DFT results

Calculations on rhombohedral CrFeO$_{3}$ (R32, no. 155) (+2.25% (11-20) biaxial strain) with rigid-ion Morse (force field) yield an energy relative to the unstrained cell of 11.36 meV/atom and a mean in-plane stress, positive in tension of 8.129 GPa. With LDA, we obtain for trigonal Au$_{3}$Cu$_{3}$Sn$_{5}$Bi (P3m1, no. 156) (remark: doubtful: it includes the strain energy of another functional's geometry) a formation energy of -0.12 eV/atom. With vdW-DF-cx, we obtain for hexagonal CoZnO$_{2}$ (P-6m2, no. 187) a formation energy of -1.13 eV/atom. With GW (G0W0 from PBE), we obtain for rhombohedral SrSc$_{2}$TiO$_{6}$ (R3, no. 146) a theoretical band gap of 5.45 eV.